Simulation summary

Task: estimate the r2SCAN+rVV10 result for MgFeRu₄Sb₂ (I4₁/amd, no. 141).
Answer: maximum local magnetic moment 3.30 μB, magnetisation μ_0M 0.40 T, magnitude of the spin polarization at the Fermi level 49 % and magnetic energy difference ΔE = E_other − E_FM (lowest-energy other order) 66 meV per magnetic atom